bond-breaking step that turns adsorbed HCO into adsorbed CO plus hydrogen adatom on Al/Ru-terminated RuAl(110) by harmonic transition-state theory on RPBE//rev-vdW-DF2 -> log10 of the forward rate constant in s⁻¹ (200 °C) 9.7, log10 of the forward rate constant in s⁻¹ (300 °C) 10.3, log10 of the forward rate constant in s⁻¹ (400 °C) 10.8, log10 of the backward rate constant in s⁻¹ (300 °C, per site at unit coverages) -2.0
reaction Ni(EtCp)2* → Ni(cyclo[C(CHCH3)CHCHCHCH])(EtCp)* + H* on Ni/Si-terminated NiSi(111) precovered with 2.6 N(CH3)2 per nm², slab cell with a surface area of 1.54 nm² by harmonic transition-state theory on RPBE//rev-vdW-DF2 (remark: may be too fast, as any rise to the separated fragments isn't counted; the reactant is unbound in this method, so this means little) -> log10 of the forward rate constant in s⁻¹ (200 °C) 4.0, log10 of the forward rate constant in s⁻¹ (300 °C) 5.7, log10 of the forward rate constant in s⁻¹ (400 °C) 6.9
reaction HCHO* → CH<sub>2</sub>* + O* on Ru(0001) precovered with 1.3 DMBD per nm², 1.59 nm² cell, dmbd: 2,3-dimethylbutadiene by harmonic transition-state theory on optB88-vdW//rev-vdW-DF2 (remark: the same calculation in rev-vdW-DF2 missed its lab check on clean surfaces' barriers) -> log10 of the forward rate constant in s⁻¹ (200 °C) 4.7, log10 of the forward rate constant in s⁻¹ (300 °C) 6.2, log10 of the forward rate constant in s⁻¹ (400 °C) 7.3, log10 of the backward rate constant in s⁻¹ (300 °C, per site at unit coverages) -2.9
reaction Al(C₂H₅)Cl₂* → AlCl₂* + C₂H₅* on Al-terminated D0₂₃-ZrAl₃(110) by harmonic transition-state theory on r2SCAN+rVV10//rev-vdW-DF2 (remark: the same calculation in rev-vdW-DF2 missed its lab check on barriers; no saddle was found on the path) -> log10 of the forward rate constant in s⁻¹ (200 °C) 9.8, log10 of the forward rate constant in s⁻¹ (300 °C) 10.4, log10 of the forward rate constant in s⁻¹ (400 °C) 10.9, log10 of the backward rate constant in s⁻¹ (300 °C, per site at unit coverages) 12.8, log10 of the reaction probability per collision from the gas (300 °C) 0.0
reaction Rh(acac)(cod)* → Rh(acac)* + cod* on Rh(111) precovered with 5.1 H per nm², 1.57 nm² cell, acac: acetylacetonate, cod: 1,5-cyclooctadiene by harmonic transition-state theory on r2SCAN+rVV10//rev-vdW-DF2 (remark: the same calculation in rev-vdW-DF2 missed its lab check on clean surfaces' barriers; only an estimate, as no saddle converged; the slab's lower magnetic state isn't used; may be too fast, as any rise to the separated fragments isn't counted) -> log10 of the forward rate constant in s⁻¹ (200 °C) -7.9, log10 of the forward rate constant in s⁻¹ (300 °C) -3.8, log10 of the forward rate constant in s⁻¹ (400 °C) -0.9
the reaction SiHCl3* → SiCl3* + H* on Si-terminated CoSi2(111) precovered with 16.1 Si per nm², 1.12 nm² cell by harmonic transition-state theory on r2SCAN+rVV10//rev-vdW-DF2 (remark: the same calculation in rev-vdW-DF2 missed its lab check on clean surfaces' barriers; may be too fast, as any rise to the separated fragments isn't counted) -> log10 of the forward rate constant in s⁻¹ (200 °C) 6.6, log10 of the forward rate constant in s⁻¹ (300 °C) 7.6, log10 of the forward rate constant in s⁻¹ (400 °C) 8.3, log10 of the reaction probability per collision from the gas (300 °C) -5.5
CH<sub>2</sub>NH<sub>2</sub>* dissociation into CH<sub>2</sub>* and NH<sub>2</sub>* on Pt(111) by harmonic transition-state theory on RPBE//rev-vdW-DF2 -> log10 of the forward rate constant in s⁻¹ (200 °C) -4.0, log10 of the forward rate constant in s⁻¹ (300 °C) -0.7, log10 of the forward rate constant in s⁻¹ (400 °C) 1.6, log10 of the backward rate constant in s⁻¹ (300 °C, per site at unit coverages) 4.3
reaction Hf(NH2)Cp2Cl* → HfCp2Cl* + NH2* on Hf/N-terminated HfN(100) by harmonic transition-state theory on rev-vdW-DF2 (remark: this method missed its lab check on barriers) -> log10 of the forward rate constant in s⁻¹ (200 °C) 4.5, log10 of the forward rate constant in s⁻¹ (300 °C) 5.9, log10 of the forward rate constant in s⁻¹ (400 °C) 6.9, log10 of the backward rate constant in s⁻¹ (300 °C, per site at unit coverages) 9.6
the reaction Si3H8* + Cl* → SiH3SiH2SiH2* + HCl* on Si-terminated PtSi(011) (axes b < a < c) precovered with 6.3 Cl per nm², 1.58 nm² cell by harmonic transition-state theory on rev-vdW-DF2 (remark: this method missed its lab check on clean surfaces' barriers; the layer rearranges into a higher form than its reference, and a lower one may exist) -> log10 of the forward rate constant in s⁻¹ (200 °C, per site at unit coverages) -4.3, log10 of the forward rate constant in s⁻¹ (300 °C, per site at unit coverages) -1.6, log10 of the forward rate constant in s⁻¹ (400 °C, per site at unit coverages) 0.3
splitting of surface-bound CH<sub>3</sub>CH<sub>2</sub>OH into surface-bound CH<sub>3</sub>CHOH and one hydrogen adatom on iridium (111) precovered with methylcyclopentadienyl at an areal density of 1.9 nm⁻², slab cell with a surface area of 1.61 nm² by harmonic transition-state theory on RPBE//rev-vdW-DF2 (remark: the reactant is unbound in this method, so this means little) -> log10 of the forward rate constant in s⁻¹ (200 °C) 6.5, log10 of the forward rate constant in s⁻¹ (300 °C) 7.6, log10 of the forward rate constant in s⁻¹ (400 °C) 8.3
RhF<sub>6</sub>* → RhF<sub>5</sub>* + F* step on RhSi(011) with Si termination, MnP prototype, axes b < a < c, and 7.6 I per nm² preadsorbed, slab cell with a surface area of 1.58 nm² by harmonic transition-state theory on rev-vdW-DF2 (remark: this method missed its lab check on clean surfaces' barriers; the layer rearranges into a higher form than its reference, and a lower one may exist; may be too fast, as any rise to the separated fragments isn't counted) -> log10 of the forward rate constant in s⁻¹ (200 °C) 9.8, log10 of the forward rate constant in s⁻¹ (300 °C) 10.2, log10 of the forward rate constant in s⁻¹ (400 °C) 10.6
the reaction Ti(N(CH3)2)2Cl2* + H* → Ti(N(CH3)2)Cl2* + HN(CH3)2* on Al-terminated γ-TiAl(110) precovered with 6.6 H per nm², 1.37 nm² cell by harmonic transition-state theory on rev-vdW-DF2 (remark: this method missed its lab check on clean surfaces' barriers; the layer rearranges into a lower form than its reference; the layer has a lower arrangement that the search missed; the barrier may be too low, as DFT didn't follow the whole path; DFT didn't follow the whole path; may be too fast, as any rise to the separated fragments isn't counted) -> log10 of the forward rate constant in s⁻¹ (200 °C, per site at unit coverages) -6.1, log10 of the forward rate constant in s⁻¹ (300 °C, per site at unit coverages) -2.7, log10 of the forward rate constant in s⁻¹ (400 °C, per site at unit coverages) -0.2
dissociation of adsorbed MoOCl<sub>4</sub> into adsorbed MoOCl<sub>3</sub> and Cl on Al-precovered Mo(321) (5.4 Al atoms per nm²), slab cell with a surface area of 1.11 nm² by harmonic transition-state theory on r2SCAN+rVV10//rev-vdW-DF2 (remark: the same calculation in rev-vdW-DF2 missed its lab check on clean surfaces' barriers; an adsorbed state may be short-lived; it may split as it lands; may be too fast, as any rise to the separated fragments isn't counted) -> log10 of the forward rate constant in s⁻¹ (200 °C) 12.4, log10 of the forward rate constant in s⁻¹ (300 °C) 12.4, log10 of the forward rate constant in s⁻¹ (400 °C) 12.4
dissociation of adsorbed Al(CH3)2Cp into adsorbed Al(CH3)Cp and adsorbed CH<sub>3</sub> on Al/Co-terminated CoAl(110) by harmonic transition-state theory on r2SCAN+rVV10//rev-vdW-DF2 (remark: the same calculation in rev-vdW-DF2 missed its lab check on barriers; an adsorbate's ring lies on the surface, and has nearly left its metal; no saddle, as the path falls straight to the products; the slab's lower magnetic state isn't used) -> log10 of the forward rate constant in s⁻¹ (200 °C) 12.6, log10 of the forward rate constant in s⁻¹ (300 °C) 12.8, log10 of the forward rate constant in s⁻¹ (400 °C) 12.9, log10 of the backward rate constant in s⁻¹ (300 °C, per site at unit coverages) -0.6
surface reaction Al(CH<sub>3</sub>)<sub>3</sub>Cl* → Al(CH<sub>3</sub>)<sub>3</sub>* + Cl* over θ-CuAl<sub>2</sub>(101) (Al/Cu termination) by harmonic transition-state theory on r2SCAN+rVV10//rev-vdW-DF2 (remark: the same calculation in rev-vdW-DF2 missed its lab check on barriers; only an estimate, as no saddle converged) -> log10 of the forward rate constant in s⁻¹ (200 °C) 11.7, log10 of the forward rate constant in s⁻¹ (300 °C) 12.0, log10 of the forward rate constant in s⁻¹ (400 °C) 12.2, log10 of the backward rate constant in s⁻¹ (300 °C, per site at unit coverages) 8.2
dissociation of adsorbed CH<sub>2</sub>CHCH into CHCHCH* and H* on Si-terminated Mo<sub>5</sub>Si<sub>3</sub>(110) by harmonic transition-state theory on r2SCAN+rVV10//rev-vdW-DF2 (remark: the same calculation in rev-vdW-DF2 missed its lab check on barriers) -> log10 of the forward rate constant in s⁻¹ (200 °C) 4.6, log10 of the forward rate constant in s⁻¹ (300 °C) 6.1, log10 of the forward rate constant in s⁻¹ (400 °C) 7.2, log10 of the backward rate constant in s⁻¹ (300 °C, per site at unit coverages) 3.9
decomposition of surface-bound CHNH<sub>2</sub> to surface-bound NH<sub>2</sub> and CH on aluminum-terminated NiAl(100) by harmonic transition-state theory on rev-vdW-DF2 (remark: this method missed its lab check on barriers) -> log10 of the forward rate constant in s⁻¹ (200 °C) 5.3, log10 of the forward rate constant in s⁻¹ (300 °C) 6.8, log10 of the forward rate constant in s⁻¹ (400 °C) 7.9, log10 of the backward rate constant in s⁻¹ (300 °C, per site at unit coverages) -6.4
elementary step Al(C<sub>2</sub>H<sub>5</sub>)<sub>3</sub>* → Al(C<sub>2</sub>H<sub>5</sub>)<sub>2</sub>* + C<sub>2</sub>H<sub>5</sub>* on IrAl(110) (Al/Ir termination) precovered with 9.8 F per nm², slab cell with a surface area of 1.02 nm² by harmonic transition-state theory on optB88-vdW//rev-vdW-DF2 (remark: the same calculation in rev-vdW-DF2 missed its lab check on clean surfaces' barriers; the surface itself rearranges; an adsorbed state may be short-lived; it may split as it lands; the layer has a lower arrangement that the search missed; the saddle has no imaginary mode on a rigid slab; the search may have missed a lower arrangement of the layer; may include a further rebuilding of the surface; may be too fast, as any rise to the separated fragments isn't counted) -> log10 of the forward rate constant in s⁻¹ (200 °C) 12.6, log10 of the forward rate constant in s⁻¹ (300 °C) 12.6, log10 of the forward rate constant in s⁻¹ (400 °C) 12.6
SiH<sub>3</sub>Cl(ads) → SiH<sub>3</sub>(ads) + Cl(ads) over F-precovered (12.3 per nm²) Ru/Si-terminated RuSi(110) of the CsCl type, slab cell with a surface area of 0.97 nm² by harmonic transition-state theory on RPBE//rev-vdW-DF2 (remark: the surface itself rearranges; the layer rearranges into a lower form than its reference; an adsorbed state may be short-lived; it may split as it lands; the layer has a lower arrangement that the search missed; the barrier may be far too high, as the path may not begin at the reactant's lowest pose; counts from the reactant's rearranged layer; the top may be too high, as its layer is in a higher form than the reactant's; may include a further rebuilding of the surface; only an estimate, as no saddle converged; the reactant is unbound in this method, so this means little) -> log10 of the forward rate constant in s⁻¹ (200 °C) -12.4, log10 of the forward rate constant in s⁻¹ (300 °C) -8.3, log10 of the forward rate constant in s⁻¹ (400 °C) -5.4
dissociation of adsorbed WO<sub>2</sub>Cl<sub>2</sub> into adsorbed WO<sub>2</sub>Cl and Cl on I-covered, Si-terminated tetragonal WSi<sub>2</sub>(112) (5.6 I nm⁻²), slab cell with a surface area of 1.24 nm² by harmonic transition-state theory on RPBE//rev-vdW-DF2 (remark: the surface itself rearranges; the layer rearranges into a lower form than its reference; an adsorbed state may be short-lived; the saddle has no imaginary mode on a rigid slab; counts from the reactant's rearranged layer; the top may be too high, as its layer is in a higher form than the reactant's; may include a further rebuilding of the surface; may be too fast, as any rise to the separated fragments isn't counted; the reactant is unbound in this method, so this means little) -> log10 of the forward rate constant in s⁻¹ (200 °C) 6.9, log10 of the forward rate constant in s⁻¹ (300 °C) 7.9, log10 of the forward rate constant in s⁻¹ (400 °C) 8.6
the reaction CoO(Cp)* → Co(Cp)* + O* on Co(0001) by harmonic transition-state theory on RPBE//rev-vdW-DF2 -> log10 of the forward rate constant in s⁻¹ (200 °C) 8.3, log10 of the forward rate constant in s⁻¹ (300 °C) 9.1, log10 of the forward rate constant in s⁻¹ (400 °C) 9.7, log10 of the backward rate constant in s⁻¹ (300 °C, per site at unit coverages) 8.3
the reaction TiCpCl3* → TiCl3* + (Cp)* on Al-terminated Al3Ti(110) precovered with 17.1 Al per nm², 1.4 nm² cell by harmonic transition-state theory on RPBE//rev-vdW-DF2 (remark: the barrier may be too high, as the path starts above the reactants' lowest state; DFT didn't follow the whole path; may be too fast, as any rise to the separated fragments isn't counted) -> log10 of the forward rate constant in s⁻¹ (200 °C) -2.5, log10 of the forward rate constant in s⁻¹ (300 °C) 0.2, log10 of the forward rate constant in s⁻¹ (400 °C) 2.2, log10 of the reaction probability per collision from the gas (300 °C) -17.3
dissociation of adsorbed SiH<sub>3</sub>Cl into adsorbed SiH<sub>2</sub>Cl and H on the I-covered, Si-terminated NbSi<sub>2</sub>(10-12) surface (5.2 I nm⁻²), slab cell with a surface area of 1.53 nm² by harmonic transition-state theory on rev-vdW-DF2 (remark: this method missed its lab check on clean surfaces' barriers; the saddle has no imaginary mode on a rigid slab; the layer rearranges into a higher form than its reference, and a lower one may exist; getting through the layer probably has a higher barrier) -> log10 of the forward rate constant in s⁻¹ (200 °C) 10.5, log10 of the forward rate constant in s⁻¹ (300 °C) 10.6, log10 of the forward rate constant in s⁻¹ (400 °C) 10.6, log10 of the backward rate constant in s⁻¹ (300 °C, per site at unit coverages) 7.6, log10 of the reaction probability per collision from the gas (300 °C, if the layer doesn't block it) -1.1
splitting of adsorbed SiClF<sub>2</sub> into adsorbed SiClF and one fluorine adatom on the silicon-terminated (210) face of HfSi (axis lengths b < c < a) by harmonic transition-state theory on rev-vdW-DF2 (remark: this method missed its lab check on barriers) -> log10 of the forward rate constant in s⁻¹ (200 °C) 9.9, log10 of the forward rate constant in s⁻¹ (300 °C) 10.4, log10 of the forward rate constant in s⁻¹ (400 °C) 10.8, log10 of the backward rate constant in s⁻¹ (300 °C, per site at unit coverages) 9.9